Computed values

PET-MAD-S 1.6 (machine-learned potential) gives the Hf₅Zr(112̄0) surface [No. 187] (4.7-Å-thick slab) a surface energy of 1.95 J/m2.
PW91 gives a neutral selenium antisite on the cadmium site (Se_Cd) (site 4 of 5) in MgCd₅S₃Se₃ [No. 156] (36 atoms/cell) a calculated widest gap near the Fermi level of 0.380 eV and a calculated gap between filled and empty levels of 0.380 eV.
HSE06@PBE gives a 2D sheet of MgI₂ an electron affinity of 2.24 eV.
LDA gives F substituting for B (site 2 of 3) in YB4 [P4/mbm] (1 in 32) a density of states within about 0.4 eV of the Fermi level of 0.145 states/eV per atom.
r2SCAN predicts that a titanium-on-niobium substitution (Ti_Nb) in L21 NbRu₂Al (1-in-8 replacement) (remark: doubtful) has a density of states within about 0.4 eV of the Fermi level of 0.154 states/eV per atom.
optB88-vdW predicts that Bi₄Te₃SSe₂ [No. 6] has a formation energy of -0.34 eV/atom.
PBE predicts that the CdInAlO₄(112̄0) surface [No. 160] (8.4-Å-thick slab) has an electron affinity of 4.71 eV.
r2SCAN predicts that the Ag₂CuSn(010) surface [No. 11] (9.1-Å-thick slab) (remark: doubtful: the k-mesh, or the interpolation on it, may be too coarse) has a density of states within about 0.2 eV of the Fermi level of 0.275 states/eV per atom.
HSE06@PBE gives a 2D sheet of MoSTe [No. 164] (2-layer stack) a calculated band gap of 1.34 eV.
HSE06 gives HfSnSiGeO₈ [No. 8] a calculated band gap of 3.93 eV.
PBE predicts that the D022 Ni₃Nb(100) surface (7.3-Å-thick slab) has a calculated band gap of 0.00 eV.
PET-OMAD-S+D3(BJ) (machine-learned potential) predicts that a 2D sheet of BiAsSeTe₂ [No. 160] (2-layer stack) has a cleavage energy of 0.78 J/m2.
PBE predicts that Tl₃AsSe₂S [No. 8] has a mean distance from S to its nearest neighbour of 2.267 Å and a mean distance from Se to its nearest neighbour of 2.437 Å.
r2SCAN gives GaAl₂P₂As [No. 44] a static dielectric constant of 10.5.
PBEsol predicts that an arsenic-on-carbon substitution (As_C) in In₂CS [No. 160] (dopant: As, 14.3%) has a lattice constant a of 3.860 Å, a lattice constant c of 19.87 Å, a mean distance from the doped site to its 4 nearest neighbours of 2.617 Å and a change in volume per atom of 4.296 %.
r2SCAN predicts that the neutral selenium vacancy (V_Se) (site 3 of 4) in Zr₃Se₄Te₂ [No. 156] (36-atom supercell, elemental reference states) (remark: doubtful: it includes the strain energy of another functional's geometry) has a formation energy of 3.89 eV.
PBE predicts that PbSi₄Ge₅ [No. 82] has a calculated widest gap near the Fermi level of 0.452 eV and a calculated gap between filled and empty levels of 0.452 eV.
PBEsol gives the neutral gallium vacancy (V_Ga) in GaAlP₂ [No. 160] (28-atom supercell, elemental reference states) a formation energy of 3.10 eV.
HSE03 predicts that Si substituting for P (next to 2 Al and 2 Ga) in Ga3Al5P8 [P3m1] (1 in 16) has a calculated widest gap near the Fermi level of 1.569 eV and a calculated gap between filled and empty levels of 0.000 eV.
PBEsol predicts that the AuCuSn₈(010) surface [No. 21] (17.4-Å-thick slab) (remark: doubtful) has a density of states within about 0.2 eV of the Fermi level of 0.495 states/eV per atom.
PW91 gives the (100) surface of CaBe2Ge2 [P4/nmm] (4.0 Å film) (remark: doubtful: it includes the strain energy of another functional's geometry) a surface energy of 0.87 J/m2.
GFN1-xTB (tight binding) predicts that a 2D sheet of TiSe₂ has a density of states within about 0.4 eV of the Fermi level of 0.931 states/eV per atom.
HSE06@PBE predicts that the (11-20) surface of Zn2STe [R3m] (8.2 Å film) has an ionization energy of 6.05 eV.
PBEsol predicts that a phosphorus-on-carbon substitution (P_C) in Ti₃AlC [No. 166] (1-in-7 replacement) has a substitution energy of 1.52 eV.
PET-MAD-S 1.6 (machine-learned potential) predicts that In5GaAs3Sb3 [Pm] has a volume of 30.6 Å³/atom.
PET-OMAD-S (machine-learned potential) gives In3Ga2P5 [I-4m2] a formation energy of -0.26 eV/atom.
PBEsol predicts that a neutral tantalum antisite on the niobium site (Ta_Nb) (site 1 of 3) in TaNb₃N₄ [No. 25] (32 atoms/cell) has a calculated gap between filled and empty levels of 0.000 eV.
SevenNet-l3i5 (machine-learned potential) gives the Ni₃Cu₂(110) surface [No. 139] (5.2-Å-thick slab) a surface energy of 1.81 J/m2.
PBEsol predicts that an arsenic-on-germanium substitution (As_Ge) (next to 1 Ge and 3 Si) in Ge₃Si [No. 186] (-1.6% biaxial strain in the (0001) plane, 1/24 doping) has a lattice constant a of 3.903 Å, a lattice constant c of 13.09 Å, a mean distance from the doped site to its 4 nearest neighbours of 2.449 Å and a change in volume per atom of 0.161 %.
PBE gives a neutral P vacancy in CaFe2PAs [I4mm] (25-atom cell) (remark: doubtful) a density of states within about 0.4 eV of the Fermi level of 0.690 states/eV per atom, a spin polarisation near the Fermi level of -9.82 %, a net spin moment of the cell of 4.974 μB and a largest spin moment on one atom of 1.827 μB.
PBEsol+D3(BJ) gives K₄SeTe [No. 166] a mean electron effective mass of 0.30 m_e.
r2SCAN predicts that the Y₂GaAlN₄(010) surface [No. 8] (3.5-Å-thick slab) has an electron affinity of 1.78 eV.